At the WC level, the (110) surface of KNaPdSe2 (Cmc21) (3.6 Å film) shows a VBM depth below vacuum of 3.28 eV.

According to r2SCAN+rVV10, the (100) surface plane of Mg₂AgAlS₄ (I4̄2m) (11.3-Å-thick slab) has a VBM depth below vacuum of 6.51 eV.

According to r2SCAN+D3(BJ), the (010) surface of MgZn3O4 (P21/m) (7.5 Å film) has a VBM depth below vacuum of 4.94 eV.

According to mTASK, the (101̄0) surface plane of MgCd₂S₃ (P3̄m1) (13.1-Å-thick slab) has a VBM depth below vacuum of 6.44 eV.

According to HSE06, the (001) surface plane of MgZnSi₂O₆ (C2/c) (9.9-Å-thick slab) has a VBM depth below vacuum of 7.60 eV.

According to LDA, the (010) surface plane of Mg₂ZnO₃ (Ama2) (11.9-Å-thick slab) has a VBM depth below vacuum of 5.96 eV.

At the HSE03 level, the (112̄0) surface plane of AgInSe₂ (silver indium selenide) (R3m) (6.5-Å-thick slab) (remark: doubtful: this k-mesh is coarse for a metal) shows a VBM depth below vacuum of 5.85 eV.

According to PBEsol, the (100) surface plane of BaCaZnBi₂ (Cmc2₁) (7.1-Å-thick slab) has a VBM depth below vacuum of 3.55 eV.

According to BEEF-vdW, the (001) surface plane of Tl₂HgBr₄ (C2/m) (14.8-Å-thick slab) has a VBM depth below vacuum of 6.05 eV.

At the LDA level, a (110) film of RbScO₂ (approximately 10 Å thick, indexed in the unit cell of the ordered structure) shows a VBM depth below vacuum of 4.57 eV.

According to HISS, a neutral Se vacancy (next to 1 As) in a sheet of AsSe2 (30-atom cell) (remark: doubtful) has a VBM depth below vacuum of 5.65 eV.

At the MS-PBEl level, the (010) surface plane of LiSnBr₃ (P2₁/m) (8.6-Å-thick slab) shows a VBM depth below vacuum of 6.21 eV.